Calculated properties

formula & case & method & remark & harmonic vibrational frequency (64-site supercell, single k-point) [cm^-1] \\
\hline
Si (silicon) & Sn–N defect pair (Sn_{Si}–Nᵢ), charge +1, Cs symmetry, local vibrational mode: the 2nd highest of 3 & RPBE at r²SCAN's lattice & the structure may be metastable in r2SCAN & 779 \\